First-principles data

According to PET-OMat-S (machine-learned potential), Ga6NP2As3 (P3m1) has a shear modulus (Hill average) of 38.09 GPa, a Young's modulus (Hill average) of 96.82 GPa, an elastic constant C11 of 118.6 GPa, an elastic constant C12 of 53.07 GPa, an elastic constant C13 of 33.64 GPa and an elastic constant C33 of 157.2 GPa.
According to vdW-DF3-opt1, trigonal Cd₅ZnS₄Te₂ (P3m1, trigonal) has a formation energy of -0.5 eV per atom.
At the PET-MAD-S 1.6 (machine-learned potential) level, Ti2In2N (R-3m) shows an elastic constant C44 of 57.33 GPa, a Poisson's ratio (Hill average) of 0.254, a longitudinal speed of sound in a polycrystal of 5.292 km/s, a transverse speed of sound in a polycrystal of 3.041 km/s and an elastic Debye temperature of 395.5 K.
At the HISS level, trigonal SiGe₄C (P3m1, trigonal) (under uniaxial strain of +2.25% in the [11̄00] direction) (remark: without LO-TO splitting) shows a highest zone-center phonon frequency of 690 cm⁻¹.
At the GGA-PBEsol level, monoclinic LaLu₃N₂Se₂F₂ (Cm, monoclinic) ((010) in-plane biaxial strain of -0.5%) shows a lowest optical phonon at the zone centre (negative if imaginary) of 64.58 cm⁻¹, a mean electronic relative permittivity of 6.339 and a long-wavelength refractive index (mean over directions) of 2.518.
At the MS1 level, monoclinic Mg₂Nb₂Se₇ (C2/m, monoclinic) shows a formation energy of -0.7 eV per atom.
At the OFR2 level, tetragonal La₅YAu₄Cd₂ (I4mm, tetragonal) shows a density of states within about 0.4 eV of the Fermi level of 0.934 states/eV per atom.
At the DFT-LDA level, trigonal CsCaSbBr₆ (P312, trigonal) shows a mean electron effective mass of 0.77 electron masses.
According to TASK, orthorhombic Mg₂Cd₂SeTe₃ (Amm2, orthorhombic) has a hole mass (harmonic mean over directions) of 0.452 m_e.
At the HSE06 hybrid DFT level, hexagonal Ti₆HfSiC₄ (P6̄m2, hexagonal) shows a density of states within about 0.4 eV of the Fermi level of 0.319 states/eV per atom.
At the SG4 level, trigonal LuAlSi₂ (P3̄m1, trigonal) shows a theoretical band gap of 0.0 eV.
According to r2SCAN meta-GGA, tetragonal HfZrMoRh (P4mm, tetragonal) has a formation energy of -0.5 eV per atom.
According to GGA-PBEsol, orthorhombic Mg₃PbSe₄ (Pmmm, orthorhombic) has a transverse speed of sound in a polycrystal of 2.555 km/s and an elastic Debye temperature of 298.7 K.
According to PET-OMat-S (machine-learned potential), Cs2KLaCl6 (Fm-3m) has a volume of 39 Å³ per atom.
According to PET-OMAD-S (machine-learned potential), orthorhombic Hf₂Nb₂CN₃ (Pmmm, orthorhombic) has a shear modulus (Hill average) of 147.4 GPa, a Young's modulus (Hill average) of 373.2 GPa, a Poisson's ratio (Hill average) of 0.266, a longitudinal speed of sound in a polycrystal of 6.445 km/s, a transverse speed of sound in a polycrystal of 3.640 km/s and an elastic Debye temperature of 539.8 K.
At the PBEsol+SOC level, tetragonal Cd₂CuZnO₄ (P4̄2m, tetragonal) shows a net magnetic moment of 0.1 μB per atom.
According to r2SCAN meta-GGA, Ag2ZnSiSSe3 (Cm) (-0.8% biaxial strain in the (100) plane) has a theoretical band gap of 1.0 eV.
According to SCAN, tetragonal Zr₂AlSb₃ (P4̄m2, tetragonal) has a formation energy of -0.6 eV per atom.
In the lab, unstrained PbO2 (β, P42/mnm) shows an optical gap of 1.7 eV. According to HSE06 hybrid DFT, β-PbO₂ (P4₂/mnm, tetragonal) ((100) in-plane biaxial strain of -1.2%) has a theoretical band gap of 0.6 eV.
At the r2SCAN meta-GGA level, Cd2Pb2AsP2Sb (C2) shows a mean distance from the Pb site to its 4 nearest neighbours of 2.730 Å.
According to r2SCAN meta-GGA, monoclinic Pb₂Sn₂HgS₅ (Cm, monoclinic) has a mean electron effective mass of 0.31 electron masses.
At the r2SCAN meta-GGA level, rhombohedral GePb₅C₂ (R3m, rhombohedral) (remark: without LO-TO splitting) shows a highest zone-center phonon frequency of 654 cm⁻¹.
According to r2SCAN meta-GGA, orthorhombic Ni₅Al (Cmmm, orthorhombic) (under uniaxial strain of -3% in the [001] direction) has a longest distance from Ni to its first shell of neighbours of 2.533 Å and a mean transverse strain of 1.205 %.
Experiment gives MgTiO3 (R-3) a band gap of 3.7 eV (298 K). According to SG4, LiNbO3-type MgTiO₃ has a theoretical smallest direct gap of 3.611 eV.